First-principles data

compound & symmetry & case & method & remark & result \\
\hline
Li2LuCl5 & I4/m & - & SevenNet-l3i5 (machine-learned potential) & - & shear modulus (VRH average) 9.80 GPa; Hill Young's modulus E_H 25.24 GPa; elastic stiffness constant C11 41.41 GPa; elastic stiffness constant C12 -0.03 GPa; elastic stiffness constant C13 9.90 GPa; elastic stiffness constant C33 63.26 GPa \\
Heusler MnFe2Al & Fm-3m & - & SevenNet-l3i5 (machine-learned potential) & not the ground state & shear modulus (VRH average) 64.18 GPa; Hill Young's modulus E_H 172.5 GPa; elastic stiffness constant C11 217.3 GPa; elastic stiffness constant C12 167.9 GPa; elastic stiffness constant C44 119.0 GPa; Poisson's ratio (Hill) 0.344 \\
ScAl2 & Fd-3m & on the lattice of DyAl2 & DFT-PBEsol & - & shear modulus (VRH average) 52.23 GPa; Hill Young's modulus E_H 121.0 GPa; elastic stiffness constant C11 137.4 GPa; elastic stiffness constant C12 19.68 GPa; elastic stiffness constant C44 48.23 GPa; Poisson's ratio (Hill) 0.158 \\
LiAsSe2 & C2/m & started as C2/m & PET-MAD-S 1.6 (machine-learned potential) & - & shear modulus (VRH average) 14.81 GPa; Hill Young's modulus E_H 36.21 GPa; Poisson's ratio (Hill) 0.222; v_L (polycrystal) 3.056 km/s; v_t (polycrystal) 1.826 km/s; Debye temperature derived from elastic moduli 213.4 K \\